Calculated properties

According to HSEsol, Lu replacing Er (Lu<sub>Er</sub>) in ErCuSi (P6<sub>3</sub>/mmc, no. 194) (1 in 8) (remark: doubtful) has a density of states N(E) averaged over approximately E<sub>F</sub> ± 0.4 eV of 0.264 states/eV per atom.
According to PBEsol+DMFT, RbCr<sub>5</sub>S<sub>8</sub> (C2/m, no. 12) has a computed bandgap energy of 0.93 eV.
According to r2SCAN, Ag<sub>3</sub>Al (C2/c, no. 15) has a minimum atomic pair distance r<sub>min</sub> of 2.743 Å.
At the PET-OMat-S (machine-learned potential) level, a (101)-oriented surface of PuTe<sub>2</sub> (P4/nmm, no. 129) (7.8 Å film) shows an E<sub>surf</sub> of 0.47 J/m².
At the LDA level, CoSe (P-3m1, no. 164) shows a density of states N(E) averaged over approximately E<sub>F</sub> ± 0.4 eV of 0.958 states/eV per atom.
At the r2SCAN level, the (100) surface of Na5HCl4 (I4/mmm) (7.8 Å film) shows an electron affinity (EA) of 1.38 eV.
According to r2SCAN+D3(BJ), Be replacing Al (Be<sub>Al</sub>) (site 4 of 5) in Ga<sub>3</sub>Al<sub>5</sub>P<sub>2</sub>As<sub>6</sub> (R3m, no. 160) (1 in 15) has a computed largest E<sub>g</sub> near the Fermi energy of 1.236 eV and a computed energy gap between occupied and unoccupied states of 0.000 eV.
According to r2SCAN-L, Hf substituting for V in Nb6VAl (Pm-3) (1 in 4) has a substitutional energy of 0.22 eV.
At the HSE06 level, 1T-PdTe<sub>2</sub> shows a density of states N(E) averaged over approximately E<sub>F</sub> ± 0.4 eV of 0.391 states/eV per atom.
According to LDA, a (001)-oriented surface of Sc<sub>2</sub>InN<sub>3</sub> (Pmmn, no. 59) (9.6 Å film) (remark: doubtful: it includes the strain energy of another functional's geometry) has an E<sub>surf</sub> of 1.98 J/m².
According to r2SCAN, Ag<sub>8</sub>Al<sub>3</sub> (C2/m, no. 12) has a density of states N(E) averaged over approximately E<sub>F</sub> ± 0.4 eV of 0.255 states/eV per atom.
At the MS1 level, Mg2BiN (R-3m) shows a density of states N(E) averaged over approximately E<sub>F</sub> ± 0.2 eV of 0.139 states/eV per atom.
According to HSE06, a (100)-oriented surface of Ag<sub>2</sub>CuSbTe<sub>4</sub> (I-42m, no. 121) (6.2 Å film) (remark: doubtful: it includes the strain energy of another functional's geometry) has an E<sub>surf</sub> of 0.39 J/m².
According to r2SCAN+SOC, a (001)-oriented surface of RuRh<sub>2</sub> (I4/mmm, no. 139) (22.7 Å film) has a vacuum work function of 4.80 eV.
According to HSEsol, a film, in (11-20) orientation, of Y<sub>2</sub>CF<sub>2</sub> (about 7 Å thick (on the ordered crystal's own axes)) has a computed bandgap energy of 1.86 eV.
At the r2SCAN level, CdHg<sub>3</sub>STe<sub>3</sub> (Amm2, no. 38) shows a V/N of 32.9 Å^3/atom.